clean Si(001)-(2×1) surface, reaction SiHCl(g) → SiHCl* (addition to dangling bonds; the Si atom bridges the two sites) at neighbouring atoms of two dimers in one row (bare Ge and bare Ge), 2.36 nm² slab cell; r2SCAN+rVV10 (remark: a state with two lone dangling bonds may have a lower, spin-polarized form); r(Si-Ge) of the shorter of the two newly formed bonds in the final state: 2.44 Å; final-state Si–Ge bond length (longer of the two bonds formed): 2.44 Å
hydrogen-passivated germanium (001) surface with 2×1 periodicity, reaction SiH2Cl2(g) + H* → SiHCl2* + H2(g) (exchange with a surface group; the two bonds swap partners) at a surface Ge atom, 2.56 nm² slab cell; r2SCAN+rVV10; length of the newly formed Si-Ge bond in the product: 2.37 Å